Simulation summary

* Mg3ZnO4 (P-43m), -1.5% biaxial strain in the (001) plane: DFT-PBE (remark: without LO-TO splitting) highest phonon wavenumber at q = 0 (without LO–TO splitting) 532 cm⁻¹
* Cd3ZnSeTe3 (R3m), at 1.5 GPa: DFT (LDA) calculated bandgap energy 0.21 eV